r2SCAN run on Ru (P6₃/mmc), pair of substitutional copper (replacing ruthenium) and interstitial hydrogen atoms, separated by 3.56 Å, 2 host atoms adjacent to both, 6 Ru around H, 96-site supercell (remark: not checked against measurements) finished: binding energy of the complex (positive if association is favoured) = -0.005 eV
PBEsol on rescaled r²SCAN geometries run on Mo (Im3̄m), substitutional Cu-Cl pair (both on Mo sites), 108-site supercell, 2.98 Å apart on lattice sites 2.73 Å apart, no shared host neighbours (remark: the same calculation in r2SCAN missed its lab check on indium's pairs in Cu and Ag) finished: binding energy of the complex (positive if association is favoured) = 0.121 eV